Calculated properties

Crystal; Case; Functional; Remark; Result
short-circuited Pt(001)/PbTiO₃(001)/Pt(001) capacitor with a tetragonal P4mm film; 9 cation planes thick, ending in PbO, fcc Pt strained to fit the film, abrupt single-domain model, at the interface that the polarization points away from; r2SCAN+rVV10; not checked against measurements; "areal density of contacts from the film's O to the electrode's Pt 6.6 per nm²; shortest length of contacts from the film's O to the electrode's Pt 1.99 Å; mean length of contacts from the film's O to the electrode's Pt 1.99 Å; areal density of contacts from the film's Pb to the electrode's Pt 6.6 per nm²; shortest length of contacts from the film's Pb to the electrode's Pt 2.74 Å; mean length of contacts from the film's Pb to the electrode's Pt 2.74 Å"
Sc:Hf₀.₅Zr₀.₅O₂ in the antipolar Pbca phase, 6.25 cation% Sc, with compensating V_O on 1.56% of O sites; film constrained in plane to the (001) net of the polar phase, biaxially strained by -2%, own lowest-energy orientation, alloy modeled by one Hf₁₅Zr₁₅Sc₂O₆₃ SQS; r2SCAN+rVV10; -; "effective coordination number of Sc 6.3; mean bond length of Sc 2.141 Å; effective coordination number of Hf 6.8; mean bond length of Hf 2.131 Å; effective coordination number of Zr 6.7; mean bond length of Zr 2.143 Å"
anatase polymorph of TiO₂ with substitution of 1 Ti by Al and 1 O by F in every 8 formula units; lowest in energy of the configurations sampled, Cm structure relaxed to zero stress, undistorted anatase axes a ≤ b; LDA; the same calculation in PBEsol on the r2SCAN+rVV10 structure missed its lab check; "optical permittivity along a 6.07; optical permittivity along b 6.28; optical permittivity along c 5.59"
interstitial F in amorphous InGaZnO4 (cooled at 270 K/ps); charge -1, as a fluoride ion, with F bonded to Ga at 2.06 Å, In at 2.21 Å; r²SCAN; a learned potential made the glass; "highest harmonic wavenumber of the defect's atoms, with the host held 337 cm-1; Bader charge of that F -0.81 e"